Calculated properties

zinc-blende ZnS (F-43m), +0.5% uniaxial strain along [110] by r2SCAN+D3(BJ) -> calculated electronic band gap 2.79 eV [expt.: unstrained ZnS (zincblende, F-43m): band gap = 3.7 eV (300 K)]
YFe2Si2 (No. 139) by DFT-PBEsol -> density of electronic states g(E) within roughly 0.2 eV on either side of the Fermi level 0.937 states/eV per atom